At the r²SCAN level, an O atom (bonded to 4 Zn; 3.09 Å from the defect) at interstitial H (charge -1; as a hydroxyl; nearest metals Zn at 2.4 Å, Zn at 2.6 Å, Zn at 2.7 Å, Zn at 2.9 Å and Zn at 3.0 Å) in amorphous In-Zn oxide (In:Zn = 1:5) (remark: not checked against measurements; a learned potential made the glass; it may ionize in a larger cell; metals trap two of the electrons, and in HSE06 such forms are almost never as stable as charge +1; without the cell's charged background, about 0.2 eV higher per unit of positive charge; with the core hole its sign may differ) shows an O 1s binding energy shift without final-state effects, relative to the O average in the defect-free film of 0.03 eV and a ΔE_B(O 1s, initial state) with respect to the same site in the defect-free cell of 0.28 eV.
At the r²SCAN level, an O atom (bonded to 2 In and 1 Ga; 2.57 Å from the defect) at an O vacancy holding one H (charge +1; as H on metal; the missing O was bonded to 1 In and 3 Ga; nearest metals Ga at 1.9 Å, Ga at 1.9 Å, Ga at 2.2 Å, In at 2.3 Å and Ga at 3.4 Å) in a-In-Ga-O (cation ratio In:Ga = 1:2) (remark: not checked against measurements; a learned potential made the glass; without the cell's charged background, about 0.2 eV higher per unit of positive charge; with the core hole its sign may differ) shows an O 1s binding energy shift without final-state effects, relative to the O average in the defect-free film of 0.01 eV and a ΔE_B(O 1s, initial state) with respect to the same site in the defect-free cell of 0.42 eV.
According to r²SCAN, an O atom (bonded to 1 In and 2 Ga; to 2 In and 2 Ga without the defect; 2.50 Å from the defect) at an O vacancy holding one H (charge -1; as H on metal; the missing O was bonded to 1 In and 3 Zn; nearest metals In at 1.6 Å, Zn at 2.0 Å, Zn at 2.0 Å, Zn at 2.2 Å and Zn at 3.1 Å) in amorphous 2:1:3 indium-gallium-zinc oxide (remark: not checked against measurements; a learned potential made the glass; it may ionize in a larger cell; metals trap two of the electrons, and in HSE06 such forms are almost never as stable as charge +1; without the cell's charged background, about 0.2 eV higher per unit of positive charge; with the core hole its sign may differ) has an O 1s binding energy shift without final-state effects, relative to the O average in the defect-free film of 0.35 eV and a ΔE_B(O 1s, initial state) with respect to the same site in the defect-free cell of -0.31 eV.
According to r²SCAN, an O atom (neighbours Ga at 1.81 Å (which has 4 O), Ga at 1.81 Å (4 O); 2.63 Å from the defect) at an O vacancy with one H 3.4 Å away (charge +1; as H on metal; the missing O was bonded to 2 Ga and 1 Zn; the metals nearest to the vacant site are Ga at 1.7 Å, Ga at 2.0 Å, Zn at 2.1 Å, Ga at 3.3 Å and Zn at 3.4 Å) in a-Ga-Zn-O (cation ratio Ga:Zn = 2:1) (remark: not checked against measurements; a learned potential made the glass; without the cell's charged background, about 0.2 eV higher per unit of positive charge; with the core hole its sign may differ) has an O 1s binding energy shift without final-state effects, relative to the O average in the defect-free film of -0.63 eV and a ΔE_B(O 1s, initial state) with respect to the same site in the defect-free cell of -0.93 eV.
At the r²SCAN level, an O atom (bonded to 2 Ga and 2 Zn; to 2 Ga and 1 Zn without the defect; 3.98 Å from the defect) at an O vacancy holding two H (charge +2; as one H on metal and a hydroxyl; the missing O was bonded to 2 Ga and 1 Zn; nearest metals Ga at 1.8 Å, Ga at 1.9 Å, Zn at 2.6 Å, Zn at 3.2 Å and Ga at 3.4 Å) in amorphous 1:3:6 indium-gallium-zinc oxide (remark: not checked against measurements; a learned potential made the glass; without the cell's charged background, about 0.2 eV higher per unit of positive charge; with the core hole its sign may differ) shows an O 1s binding energy shift without final-state effects, relative to the O average in the defect-free film of 0.85 eV and a ΔE_B(O 1s, initial state) with respect to the same site in the defect-free cell of 0.42 eV.
At the r²SCAN level, an O atom (bonded to 3 Ga; 3.01 Å from the defect) at an O vacancy (charge +2; the missing O was bonded to 3 Ga; nearest metals Ga at 1.8 Å, Ga at 2.4 Å, Ga at 2.6 Å, Ga at 2.9 Å and Ga at 3.3 Å) in a-Ga-Zn-O (cation ratio Ga:Zn = 5:1) (remark: not checked against measurements; a learned potential made the glass; includes a lasting rearrangement of the glass; without the cell's charged background, about 0.2 eV higher per unit of positive charge; with the core hole its sign may differ) shows an O 1s binding energy shift without final-state effects, relative to the O average in the defect-free film of 0.66 eV and a ΔE_B(O 1s, initial state) with respect to the same site in the defect-free cell of 0.34 eV.
According to r²SCAN, an O atom (bonded to 4 In; 2.63 Å from the defect) at an O vacancy holding two H (charge +2; as one H on metal and a hydroxyl; the missing O was bonded to 2 In and 1 Ga; nearest metals Ga at 1.7 Å, In at 2.3 Å, In at 2.9 Å, In at 3.3 Å and Zn at 3.4 Å) in amorphous 3:1:1 indium-gallium-zinc oxide (remark: not checked against measurements; a learned potential made the glass; includes a lasting rearrangement of the glass; without the cell's charged background, about 0.2 eV higher per unit of positive charge; with the core hole its sign may differ) has an O 1s binding energy shift without final-state effects, relative to the O average in the defect-free film of 0.94 eV and a ΔE_B(O 1s, initial state) with respect to the same site in the defect-free cell of 0.24 eV.
At the r²SCAN level, an O atom (bonded to 1 Ga and 3 Zn; 2.62 Å from the defect) at an O vacancy (charge +2; the missing O was bonded to 1 In and 3 Zn; nearest metals Zn at 1.9 Å, Zn at 2.4 Å, Zn at 2.4 Å, In at 2.6 Å and Zn at 3.1 Å) in amorphous 2:1:2 indium-gallium-zinc oxide (remark: not checked against measurements; a learned potential made the glass; without the cell's charged background, about 0.2 eV higher per unit of positive charge; with the core hole its sign may differ) shows an O 1s binding energy shift without final-state effects, relative to the O average in the defect-free film of 0.41 eV and a ΔE_B(O 1s, initial state) with respect to the same site in the defect-free cell of 0.36 eV.
At the r²SCAN level, an O atom (of a hydroxyl; neighbours Zn at 2.02 Å (which has 4 O), Zn at 2.06 Å (4 O), In at 2.20 Å (5 O); H at 0.990 Å; 0.99 Å from the defect) at interstitial H (charge +1; as a hydroxyl; nearest metals Zn at 2.4 Å, Zn at 2.4 Å, Zn at 2.6 Å, Zn at 2.6 Å and In at 2.6 Å) in amorphous In-Zn oxide (In:Zn = 1:3) (remark: not checked against measurements; a learned potential made the glass; without the cell's charged background, about 0.2 eV higher per unit of positive charge; with the core hole its sign may differ) shows an O 1s binding energy shift without final-state effects, relative to the O average in the defect-free film of 1.12 eV and a ΔE_B(O 1s, initial state) with respect to the same site in the defect-free cell of 1.11 eV.
At the r²SCAN level, an O atom (bonded to 1 In and 3 Ga; 2.82 Å from the defect) at an O vacancy holding one H (charge +1; as H on metal; the missing O was bonded to 3 Ga; nearest metals Ga at 2.0 Å, Ga at 2.1 Å, Ga at 2.2 Å, In at 3.5 Å and In at 3.7 Å) in amorphous In-Ga oxide (In:Ga = 1:5) (remark: not checked against measurements; a learned potential made the glass; without the cell's charged background, about 0.2 eV higher per unit of positive charge; with the core hole its sign may differ) shows an O 1s binding energy shift without final-state effects, relative to the O average in the defect-free film of 1.02 eV and a ΔE_B(O 1s, initial state) with respect to the same site in the defect-free cell of -0.08 eV.
At the r²SCAN level, interstitial H (charge -1) in amorphous 2:3:1 indium-gallium-zinc oxide (remark: not checked against measurements; a learned potential made the glass; without the cell's charged background, about 0.2 eV higher per unit of positive charge; with the core hole its sign may differ; some sites aren't minima in HSE06; some sites include a lasting rearrangement of the glass; most sites probably have a lower form) shows an initial-state O 1s binding energy shift (averaged over O atoms within 4 Å of the defect, relative to the same atoms in the defect-free structure, mean of 32 sites) of -0.09 eV, a ΔBE(O 1s) (initial state, with defect minus without for the same atoms, mean over O at r ≤ 4 Å from the defect, min over 32 sites) of -0.25 eV and an initial-state O 1s ⟨E_B(with defect) − E_B(without defect)⟩ over the same O atoms within 4 Å of the defect (maximum of 32 sites) of 0.21 eV.
According to r²SCAN, an O atom (bonded to 1 In and 2 Ga; 3.63 Å from the defect) at interstitial H (charge +1; as a hydroxyl; nearest metals Ga at 2.4 Å, Ga at 2.7 Å, In at 2.8 Å, In at 2.8 Å and In at 2.8 Å) in amorphous In-Ga oxide (In:Ga = 1:1) (remark: not checked against measurements; a learned potential made the glass; without the cell's charged background, about 0.2 eV higher per unit of positive charge; with the core hole its sign may differ) has an O 1s binding energy shift without final-state effects, relative to the O average in the defect-free film of -0.33 eV and a ΔE_B(O 1s, initial state) with respect to the same site in the defect-free cell of 0.15 eV.
According to r²SCAN, an O atom (bonded to 2 In and 2 Zn; 2.50 Å from the defect) at an O vacancy holding one H (charge +1; as H on metal; the missing O was bonded to 3 In and 1 Zn; nearest metals In at 1.8 Å, In at 2.0 Å, Zn at 2.2 Å, In at 2.4 Å and In at 3.4 Å) in amorphous In-Zn oxide (In:Zn = 5:1) (remark: not checked against measurements; a learned potential made the glass; includes a lasting rearrangement of the glass; without the cell's charged background, about 0.2 eV higher per unit of positive charge; with the core hole its sign may differ) has an O 1s binding energy shift without final-state effects, relative to the O average in the defect-free film of -0.19 eV and a ΔE_B(O 1s, initial state) with respect to the same site in the defect-free cell of 0.20 eV.
According to r²SCAN, an O atom (bonded to 3 Ga; 3.81 Å from the defect) at an O vacancy (charge 0; the missing O was bonded to 2 Ga and 1 Zn; nearest metals Zn at 1.5 Å, Ga at 1.9 Å, Ga at 2.4 Å, Ga at 2.9 Å and Zn at 3.2 Å) in amorphous Ga-Zn oxide (Ga:Zn = 1:2) (remark: not checked against measurements; a learned potential made the glass; includes a lasting rearrangement of the glass; with the core hole its sign may differ) has an O 1s binding energy shift without final-state effects, relative to the O average in the defect-free film of 0.70 eV and a ΔE_B(O 1s, initial state) with respect to the same site in the defect-free cell of 0.27 eV.
According to r²SCAN, an O atom (bonded to 2 In and 1 Ga; 3.15 Å from the defect) at interstitial H (charge -1; as a hydroxyl; nearest metals In at 2.4 Å, In at 2.7 Å, In at 2.8 Å, Ga at 2.9 Å and In at 3.4 Å) in amorphous In-Ga-Zn oxide (In:Ga:Zn = 10:1:1) (remark: not checked against measurements; a learned potential made the glass; the structure isn't a minimum in HSE06; it may ionize in a larger cell; metals trap two of the electrons, and in HSE06 such forms are almost never as stable as charge +1; includes a lasting rearrangement of the glass; without the cell's charged background, about 0.2 eV higher per unit of positive charge; with the core hole its sign may differ) has an O 1s binding energy shift without final-state effects, relative to the O average in the defect-free film of -0.36 eV and a ΔE_B(O 1s, initial state) with respect to the same site in the defect-free cell of -0.44 eV.
According to r²SCAN, an O atom (bonded to 4 In; 3.46 Å from the defect) at interstitial H (charge +1; as a hydroxyl; nearest metals In at 2.6 Å, In at 2.6 Å, In at 2.7 Å, Zn at 2.8 Å and Zn at 2.9 Å) in a-In-Zn-O (cation ratio In:Zn = 2:1) (remark: not checked against measurements; a learned potential made the glass; without the cell's charged background, about 0.2 eV higher per unit of positive charge; with the core hole its sign may differ) has an O 1s binding energy shift without final-state effects, relative to the O average in the defect-free film of 0.06 eV and a ΔE_B(O 1s, initial state) with respect to the same site in the defect-free cell of 0.28 eV.
At the r²SCAN level, an O atom (bonded to 2 Ga and 1 Zn; to 1 Ga and 2 Zn without the defect; 3.13 Å from the defect) at interstitial H (charge -1; as H on metal; nearest metals Ga at 1.6 Å, In at 2.2 Å, Zn at 2.6 Å, Zn at 2.7 Å and Ga at 3.6 Å) in amorphous 1:1:2 indium-gallium-zinc oxide (remark: not checked against measurements; a learned potential made the glass; usually not the lowest form at this charge; includes a lasting rearrangement of the glass; without the cell's charged background, about 0.2 eV higher per unit of positive charge; with the core hole its sign may differ) shows an O 1s binding energy shift without final-state effects, relative to the O average in the defect-free film of 0.14 eV and a ΔE_B(O 1s, initial state) with respect to the same site in the defect-free cell of 0.56 eV.
At the r²SCAN level, an O atom (bonded to 2 In and 1 Ga; 2.86 Å from the defect) at interstitial H (charge +1; as a hydroxyl; nearest metals Zn at 2.4 Å, Zn at 2.5 Å, In at 2.6 Å, Ga at 2.6 Å and Ga at 2.8 Å) in amorphous 4:1:1 indium-gallium-zinc oxide (remark: not checked against measurements; a learned potential made the glass; without the cell's charged background, about 0.2 eV higher per unit of positive charge; with the core hole its sign may differ) shows an O 1s binding energy shift without final-state effects, relative to the O average in the defect-free film of -0.19 eV and a ΔE_B(O 1s, initial state) with respect to the same site in the defect-free cell of 0.08 eV.
At the r²SCAN level, an O atom (bonded to 3 In and 1 Ga; to 2 In and 1 Ga without the defect; 2.53 Å from the defect) at interstitial H (charge -1; as H on metal; nearest metals Ga at 1.7 Å, In at 1.9 Å, In at 2.9 Å, In at 3.2 Å and Ga at 3.6 Å) in a-In-Ga-O (cation ratio In:Ga = 2:1) (remark: not checked against measurements; a learned potential made the glass; usually not the lowest form at this charge; without the cell's charged background, about 0.2 eV higher per unit of positive charge; with the core hole its sign may differ) shows an O 1s binding energy shift without final-state effects, relative to the O average in the defect-free film of -0.20 eV and a ΔE_B(O 1s, initial state) with respect to the same site in the defect-free cell of -0.03 eV.
At the r²SCAN level, an O atom (bonded to 1 In and 2 Ga; 3.92 Å from the defect) (the higher in shift of 2 such) at interstitial H (charge +1; as a hydroxyl; nearest metals Ga at 2.4 Å, Ga at 2.5 Å, Ga at 2.5 Å, Zn at 2.6 Å and In at 3.1 Å) in amorphous 1:3:2 indium-gallium-zinc oxide (remark: not checked against measurements; a learned potential made the glass; without the cell's charged background, about 0.2 eV higher per unit of positive charge; with the core hole its sign may differ) shows an O 1s binding energy shift without final-state effects, relative to the O average in the defect-free film of 0.26 eV and a ΔE_B(O 1s, initial state) with respect to the same site in the defect-free cell of 0.05 eV.
According to r²SCAN, an O atom (neighbours Ga at 1.77 Å (which has 4 O), Ga at 1.82 Å (4 O); 3.6 Å from the defect) at an O vacancy with one H 2.1 Å away (charge -1; as H on metal; the missing O was bonded to 1 Ga and 2 Zn; the metals nearest to the vacant site are Zn at 1.4 Å, Ga at 1.6 Å, Zn at 2.8 Å, Zn at 3.4 Å and Zn at 3.6 Å) in InGaZnO₄ with an amorphous structure (remark: not checked against measurements; a learned potential made the glass; metals trap two of the electrons, and in HSE06 such forms are almost never as stable as charge +1; without the cell's charged background, about 0.2 eV higher per unit of positive charge; with the core hole its sign may differ) has an O 1s binding energy shift without final-state effects, relative to the O average in the defect-free film of -0.49 eV and a ΔE_B(O 1s, initial state) with respect to the same site in the defect-free cell of -0.74 eV.
According to r²SCAN, an O atom (of a hydroxyl; neighbours Zn at 1.98 Å (which has 4 O), Zn at 2.12 Å (4 O), Zn at 2.25 Å (3 O); H at 0.994 Å; 0.99 Å from the defect) at interstitial H (charge -1; as a hydroxyl; nearest metals Zn at 2.5 Å, Zn at 2.5 Å, Zn at 2.8 Å, Zn at 2.9 Å and Ga at 3.0 Å) in a-Ga-Zn-O (cation ratio Ga:Zn = 1:5) (remark: not checked against measurements; a learned potential made the glass; metals trap two of the electrons, and in HSE06 such forms are almost never as stable as charge +1; includes a lasting rearrangement of the glass; without the cell's charged background, about 0.2 eV higher per unit of positive charge; with the core hole its sign may differ) has an O 1s binding energy shift without final-state effects, relative to the O average in the defect-free film of 1.14 eV and a ΔE_B(O 1s, initial state) with respect to the same site in the defect-free cell of 1.55 eV.
At the r²SCAN level, an O atom (bonded to 1 In and 2 Ga; 2.71 Å from the defect) at interstitial H (charge +1; as a hydroxyl; nearest metals Ga at 2.3 Å, Ga at 2.6 Å, In at 2.7 Å, Ga at 2.8 Å and In at 3.0 Å) in amorphous In-Ga-Zn oxide (In:Ga:Zn = 1:2:1) (remark: not checked against measurements; a learned potential made the glass; without the cell's charged background, about 0.2 eV higher per unit of positive charge; with the core hole its sign may differ) shows an O 1s binding energy shift without final-state effects, relative to the O average in the defect-free film of 0.10 eV and a ΔE_B(O 1s, initial state) with respect to the same site in the defect-free cell of 0.26 eV.
At the r²SCAN level, an O atom (of a hydroxyl; neighbours Ga at 1.92 Å (which has 4 O), In at 2.17 Å (6 O), In at 2.46 Å (6 O); H at 0.998 Å; 1.0 Å from the defect) at interstitial H (charge +1; as a hydroxyl; nearest metals Ga at 2.5 Å, In at 2.6 Å, Ga at 2.6 Å, In at 2.7 Å and In at 2.8 Å) in amorphous In-Ga-Zn oxide (In:Ga:Zn = 3:2:1) (remark: not checked against measurements; a learned potential made the glass; without the cell's charged background, about 0.2 eV higher per unit of positive charge; with the core hole its sign may differ) shows an O 1s binding energy shift without final-state effects, relative to the O average in the defect-free film of 0.82 eV and a ΔE_B(O 1s, initial state) with respect to the same site in the defect-free cell of 1.45 eV.